Simulation summary

r2SCAN+rVV10 run on AuAlBr5 (C2/c) finished: interband ε2 (3 eV) = 0.55, interband ε2 (5 eV) = 0.97
DFT-r2SCAN run on LaPdAlN (P4/nmm) finished: interband ε2 (0.5 eV) = 16, interband ε2 (0.75 eV) = 7.8, interband ε2 (1 eV) = 8.7, interband ε2 (1.25 eV) = 7.2, interband ε2 (1.5 eV) = 7.6, interband ε2 (2 eV) = 5.5
DFT-r2SCAN run on Ir₃ErB₂ (P6/mmm) finished: interband ε2 (0.5 eV) = 59, interband ε2 (0.75 eV) = 40, interband ε2 (1 eV) = 24, interband ε2 (1.25 eV) = 21, interband ε2 (1.5 eV) = 19, interband ε2 (2 eV) = 17
r2SCAN+rVV10 run on La₅GeS₅ (C2/m) finished: interband ε2 (0.5 eV) = 1.6, interband ε2 (0.75 eV) = 2.9, interband ε2 (1 eV) = 2.7, interband ε2 (1.25 eV) = 4.0, interband ε2 (1.5 eV) = 4.6, interband ε2 (2 eV) = 3.6
DFT-r2SCAN run on AlPd₁₂Zr₃ (P4/mmm) finished: interband ε2 (0.5 eV) = 17, interband ε2 (0.75 eV) = 18, interband ε2 (1 eV) = 14, interband ε2 (1.25 eV) = 20, interband ε2 (1.5 eV) = 29, interband ε2 (2 eV) = 45
DFT-r2SCAN run on BiAu₂Ag (P4/mmm) finished: interband ε2 (3 eV) = 11, interband ε2 (5 eV) = 5.4
DFT-r2SCAN run on GaCu₂Ca₅ (I4/mcm) finished: interband ε2 (0.5 eV) = 70, interband ε2 (0.75 eV) = 43, interband ε2 (1 eV) = 35, interband ε2 (1.25 eV) = 28, interband ε2 (1.5 eV) = 18, interband ε2 (2 eV) = 11
DFT-r2SCAN run on PtSr₂Ge₃ (Fmmm) finished: interband ε2 (0.5 eV) = 31, interband ε2 (0.75 eV) = 27, interband ε2 (1 eV) = 17, interband ε2 (1.25 eV) = 15, interband ε2 (1.5 eV) = 11, interband ε2 (2 eV) = 12
r2SCAN+rVV10 run on CaSnP (P4/nmm) finished: interband ε2 (3 eV) = 8.8, interband ε2 (5 eV) = 9.9
DFT-r2SCAN run on In₃CuPd₂Mg₃ (P6̄2m) finished: interband ε2 (3 eV) = 12, interband ε2 (5 eV) = 3.8
DFT-r2SCAN run on Ir₃YB₂ (P6/mmm) finished: interband ε2 (3 eV) = 18, interband ε2 (5 eV) = 11
r2SCAN+rVV10 run on SnLa₃S₂ (Immm) finished: interband ε2 (0.5 eV) = 9.4, interband ε2 (0.75 eV) = 7.7, interband ε2 (1 eV) = 12, interband ε2 (1.25 eV) = 10, interband ε2 (1.5 eV) = 9.3, interband ε2 (2 eV) = 8.7
DFT-r2SCAN run on VSn4 (Im-3m) finished: interband ε2 (3 eV) = 20, interband ε2 (5 eV) = 5.3
r2SCAN+rVV10 run on Ba2PdCu (R3m) finished: interband ε2 (0.5 eV) = 20, interband ε2 (0.75 eV) = 23, interband ε2 (1 eV) = 15, interband ε2 (1.25 eV) = 13, interband ε2 (1.5 eV) = 12, interband ε2 (2 eV) = 9.3
DFT-r2SCAN run on Cu₄Hf₃Ge₂ (P6̄2m) finished: interband ε2 (3 eV) = 16, interband ε2 (5 eV) = 11
DFT-r2SCAN run on Pd₅Sc₆ (Cmmm) finished: interband ε2 (0.5 eV) = 72, interband ε2 (0.75 eV) = 47, interband ε2 (1 eV) = 31, interband ε2 (1.25 eV) = 22, interband ε2 (1.5 eV) = 13, interband ε2 (2 eV) = 7.2